crystal	symmetry	system	theory	remark	result
cubic Ga2 In6 O8 Pt1	Fm-3m, no. 225	-	r²SCAN	-	net magnetic moment μ 0.0 μB/atom
−2%-strained Al39Ga9N48 containing Se as an impurity	-	-	HSE (32% exact exchange)	-	energy above the strain-free binary end members 48 meV per cation
monoclinic Pt5 Si2	C2/c, no. 15	-	r²SCAN	-	average volume per atom 15 Å³/atom
orthorhombic Au1 Ba1 Te3 Y1	Cmcm, no. 63	-	r²SCAN	-	net magnetic moment μ 0.0 μB/atom
Ca2(O2)Cl2	C2/m	-	HSE	-	calculated min. direct gap 5.16 eV
rhombohedral Rb1 S2 Sc1	R-3m, no. 166	-	HSE	-	calculated energy band gap 2.8 eV
monoclinic Bi1 Pt11	C2/m, no. 12	-	r²SCAN+rVV10	-	density 20.21 g/cm^3; energy of cohesion 5.81 eV atom⁻¹; total density of states (TDOS) at E_F 1.096 per eV per atom
Cu2O, doped with 10^19.9 cm⁻³ Na, grown at 875 °C with anion share 0.6 and 10^−2 bar of hydrogen, annealed at 600 °C	-	-	our DFT code (r²SCAN)	hydrogen from H2 or its compound with the anion, whichever gives it the lower chemical potential	acceptor ionization energy 0.145 eV; log10 of the number of compensating elementary charges per cm³ 16.07
cubic Ag1 Se1	Fm-3m, no. 225	(100) slab	r²SCAN	-	vacuum work function 5.4 eV
Si: the Si(001) surface with 1 C, 1 O and 2 H added, structure ccb472	-	-	r²SCAN	-	E − E_initial -0.60 eV
Hf2Pt5Au	P-62m	-	r²SCAN	-	net magnetic moment μ 0.0 μB/atom
Pd3Pt layer on the (111) face of rhodium held at 50 °C	-	-	VASP (RPBE)	-	centre of gravity of the d band -2.00 eV; lowest energy of exchange with the subsurface layer 0.36 eV; adsorbate–substrate stretch frequency of on-top CO 479 cm⁻¹; temperature of desorption 367 K; θ_CO 0.30 ML
wurtzite BeO	-	(10-10) slab	r²SCAN+rVV10	-	ionisation energy 7.4 eV
cubic Ca1 S27 Zn26	F-43m, no. 216	-	r²SCAN	-	average volume per atom 20 Å³/atom
orthorhombic F6 Hg1 Zn2	Pnma, no. 62	-	HSE	-	calculated energy band gap 4.3 eV
GeSe	R-3m	(0001) surface	r²SCAN+D4	-	surface energy 0.1 J/m^2